GGA-PBE gives tin(II) sulfide in Pnma (under biaxial strain of -1.6% in the (010) plane) a calculated band gap E_g of 0.68 eV. Experiment gives unstrained SnS (Pnma) a band gap of 1.09 eV.